Calculated properties

Calculations on C1 Te2 (space group P4₂/mnm, tetragonal) (at 1.5 GPa) with DFT-LDA yield a calculated energy band gap of 0.00 eV.
Calculations on La2 Mg1 O6 Zr1 (space group R3̄, rhombohedral) ((0001) plane strained biaxially by +1.5%) with GGA-PBEsol yield a calculated energy band gap of 4.05 eV.
Calculations on Ge3 N8 Si3 (space group R3, rhombohedral) with LC-ωPBE yield a calculated energy band gap of 10.61 eV.
Calculations on Ni1 O3 Sr1 (space group P6₃mc, hexagonal) ((112̄0) plane strained biaxially by -2.25%) with HSE yield a calculated energy band gap of 3.05 eV.
With HSE06+D3(BJ), we obtain for FeTeCl7 (space group P1) (at 4 GPa) a calculated energy band gap of 2.69 eV.
Calculations on In6 N2 P3 Sb1 (space group Pm, monoclinic) ((010) in-plane biaxial strain of +1%, no out-of-plane cell relaxation) with GGA-PBEsol yield a calculated energy band gap of 0.00 eV.
With AM05, we obtain for Cs2 Hf1 Na2 S4 (space group C222, orthorhombic) a calculated energy band gap of 3.11 eV.
With GGA-PBEsol, we obtain for WCo5Pd2 (space group Fmmm) a calculated energy band gap of 0.00 eV.